PbCd5S6 (Pm), neutral S vacancy (site 4 of 6), 24-atom cell / RS-DDH / calculated widest gap near the Fermi level: 2.151 eV / calculated gap between filled and empty levels: 2.151 eV
W3VS4Se4 (P3m1), neutral missing Se atom (site 3 of 4), 36-atom simulation cell / DFT (LDA) / density of states within about 0.4 eV of the Fermi level: 0.242 states/eV per atom / spin polarisation near the Fermi level: -4.17 % / net spin moment of the cell: 1.557 μB / largest spin moment on one atom: 0.459 μB
(100)-oriented Pd8Cu2In surface (C2/m), t_film = 19.8 Å / hybrid DFT (HSE06) / calculated band gap: 0.00 eV
(11-20)-oriented SrIrZnSn surface (R3m), t_film = 6.6 Å / DFT (r2SCAN) / work function: 3.39 eV
YbNi2Si2 (I4/mmm), Ag substituting for Ni, 1 in 10 / DFT (r2SCAN) / lattice constant a: 3.955 Å / lattice constant c: 9.602 Å / mean distance from the doped site to its 4 nearest neighbours: 2.456 Å / change in volume per atom: 2.454 %
HgZn2SeTe2 (P3m1), neutral Cu in an interstitial position, supercell size: 36 atoms, reference: pure elements / DFT (LDA) (remark: doubtful: it includes the strain energy of another functional's geometry) / formation energy: 1.30 eV
Al3PSb2 (P3m1), neutral missing Al atom (site 2 of 6), supercell size: 36 atoms, reference: pure elements / SevenNet-0 (machine-learned potential) / formation energy: 2.17 eV
hexagonal WN (P-6m2), Sr incorporated on the W sublattice, 1 out of 18 / r²SCAN+SOC (remark: doubtful: it includes the strain energy of another functional's geometry) / substitution energy: -0.82 eV
(100)-oriented ordered AgTe0.5S0.5 surface (Cmc21), t_film = 6.7 Å / SG4 (remark: doubtful: it includes the strain energy of another functional's geometry) / surface energy: 0.17 J/m²
(110)-oriented Ti2MoAu surface (P4/mmm), t_film = 9.1 Å / hybrid DFT (HSE06) / work function: 4.31 eV
Pd2NiGe4 (R-3m), (11-20) surface, 9.6 Å film / PET-OMat-S (machine-learned potential) / surface energy: 0.80 J/m²
VAu3 (P63/mmc) / DFT (r2SCAN) (remark: not the ground state) / net magnetic moment: 0.77 μB per atom
In3Al2Sb5 (Imm2), (100) surface, 9.0 Å film / DFT (LDA) / electron affinity: 4.10 eV
(010)-oriented ordered AgTe0.5S1.5 surface (Cc), t_film = 5.7 Å / PBEsol+D3 / electron affinity: 3.76 eV
Hf2S (P-3m1) / hybrid DFT (HSE06) / density of states within about 0.4 eV of the Fermi level: 0.242 states/eV per atom
(110)-oriented PbZrF6 surface (Cmme), t_film = 6.2 Å / hybrid DFT (HSE06) / mean distance to the nearest neighbour: 2.072 Å / distance between the film's outermost nuclei: 5.368 Å / shortest distance between two atoms: 1.991 Å
MgLa2Rh4Si3 (P-4m2) / r²SCAN+rVV10 / density of states within about 0.4 eV of the Fermi level: 0.562 states/eV per atom
MoCoRhCu (I-4m2) / hybrid DFT (HSE06) / density of states within about 0.4 eV of the Fermi level: 0.424 states/eV per atom / shear modulus (Hill average): 103.3 GPa / Young's modulus (Hill average): 273.8 GPa / energy of mixing from MoRh2Cu and MoCo2Cu in the I4/mmm structure: 13.38 meV/atom / Poisson's ratio (Hill average): 0.325 / longitudinal speed of sound in a polycrystal: 6.120 km/s
Ba4La4Sb3As (Amm2) / DFT (r2SCAN) / bulk modulus: 35 GPa
(001)-oriented Ag4Cu5 surface (P-1), t_film = 17.5 Å / DFT (r2SCAN) / surface energy: 1.16 J/m²
(111)-oriented Ir3Rh surface (Pm-3m), t_film = 17.6 Å / HSE03 / calculated band gap: 0.00 eV
ordered W0.1Mo0.9 (P4/mmm), Ta incorporated on the W sublattice, 1 out of 4 / optPBE-vdW / density of states within about 0.4 eV of the Fermi level: 0.634 states/eV per atom
(11-20)-oriented Mo2CoNiSi2 surface (R3m), t_film = 5.8 Å / r²SCAN+rVV10 / density of states within about 0.2 eV of the Fermi level: 0.838 states/eV per atom
CuGaSnSiO6 (R3) / LAK (remark: doubtful: it includes the strain energy of another functional's geometry) / energy of mixing from CuGaSn2O6 and CuGaSi2O6 in the R3 structure: -3.347 meV/atom